Calculated properties

NaFe$_3$Ge$_2$O$_8$ in Pmna, orthorhombic | r²SCAN+U | magnetic moment per atom: 0.0 μ_B/atom
SnV$_2$O$_5$ in Pmmn, orthorhombic | r²SCAN+rVV10 | magnetic moment per atom: 0.0 μ_B/atom
Co$_3$Sb$_2$O$_6$ in I$\bar{4}$3m, cubic | r²SCAN+U | magnetic moment per atom: 0.0 μ_B/atom
BaIrO$_3$ in Pnma, orthorhombic | DFT (PBE) | magnetic moment per atom: 0.0 μ_B/atom [experiment: BaIrO3 (9R, C2/m): saturation moment per atom = 0.006 μB (single crystal, weak ferromagnetism, approximate, below Tc)]
AgAuSe$_3$ in C2/c, monoclinic | r²SCAN+rVV10 | magnetic moment per atom: 0.0 μ_B/atom
Mn$_6$Pt$_9$Ga$_4$ in C2/m, monoclinic | r2SCAN meta-GGA | magnetic moment per atom: 0.0 μ_B/atom
LiNi$_3$Si in R3m, rhombohedral | DFT-LDA | magnetic moment per atom: 0.0 μ_B/atom
Li$_2$Cu(CN)$_3$ in R3m, rhombohedral | r2SCAN meta-GGA | magnetic moment per atom: 0.0 μ_B/atom
MoReCl$_7$ in C2/m, monoclinic | r²SCAN+rVV10 | magnetic moment per atom: 0.0 μ_B/atom
TlCdVO$_4$ in Cm, monoclinic | r2SCAN meta-GGA | magnetic moment per atom: 0.0 μ_B/atom
CuMnCrO$_4$ in P4$_1$22, tetragonal | r²SCAN+U | magnetic moment per atom: 0.9 μ_B/atom
LiMoF$_6$ in Fm$\bar{3}$m, cubic | DFT (PBE) | magnetic moment per atom: 0.1 μ_B/atom
RbLi3BeO3 in Aem2 | r2SCAN meta-GGA | magnetic moment per atom: 0.0 μ_B/atom
LaTiO3Br in C2/m | r²SCANh | magnetic moment per atom: 0.0 μ_B/atom
CaSnF$_4$ in P4/nmm, tetragonal | HSE06+D3 | magnetic moment per atom: 0.0 μ_B/atom
LiMoO$_3$ in Cc, monoclinic | r²SCAN+U (remark: the magnetic order is undecided) | magnetic moment per atom: 0.0 μ_B/atom
CeNb2O6 in Cmmm | r2SCAN meta-GGA (remark: the magnetic order is undecided) | magnetic moment per atom: 0.0 μ_B/atom
α-Zr$_2$N$_2$S | r2SCAN meta-GGA | magnetic moment per atom: 0.0 μ_B/atom
Lu$_2$GaGe$_2$ in P4/mbm, tetragonal | r2SCAN meta-GGA | magnetic moment per atom: 0.0 μ_B/atom
TlCuF6 in R-3 | r²SCAN+rVV10 | magnetic moment per atom: 0.0 μ_B/atom
Heusler ScPt$_2$Al | r2SCAN meta-GGA | magnetic moment per atom: 0.0 μ_B/atom
Cs$_4$VP$_2$F$_2$ in I4/mmm, tetragonal | r2SCAN meta-GGA (remark: the magnetic order is undecided) | magnetic moment per atom: 0.1 μ_B/atom
MnSO$_4$ in Imma, orthorhombic | r2SCAN meta-GGA | magnetic moment per atom: 0.0 μ_B/atom
SrCr$_3$O$_4$ in Pm$\bar{3}$n, cubic | r²SCAN+U | magnetic moment per atom: 0.0 μ_B/atom
ThVB$_4$ in Cmmm, orthorhombic | r²SCAN+rVV10 | magnetic moment per atom: 0.0 μ_B/atom
KIF$_6$ in Fm$\bar{3}$m, cubic | DFT (PBE) | magnetic moment per atom: 0.0 μ_B/atom
Ba$_5$Hf$_4$Zr$_2$O$_{17}$ in Cmmm, orthorhombic | HSE06 hybrid DFT | magnetic moment per atom: 0.0 μ_B/atom
SiB$_2$O$_5$ in C2, monoclinic | HSE06 hybrid DFT | magnetic moment per atom: 0.0 μ_B/atom
Li$_5$BiS$_4$ in R$\bar{3}$m, rhombohedral | r2SCAN meta-GGA | magnetic moment per atom: 0.0 μ_B/atom
FeOCl in Pca2$_1$, orthorhombic | r²SCAN+rVV10 | magnetic moment per atom: 0.0 μ_B/atom
Ba$_2$Mn$_3$As$_3$F in P4/nmm, tetragonal | r²SCAN+rVV10 | magnetic moment per atom: 0.0 μ_B/atom
B$_2$P$_6$S$_{12}$ in P$\bar{1}$, triclinic | r²SCAN+D4 | magnetic moment per atom: 0.0 μ_B/atom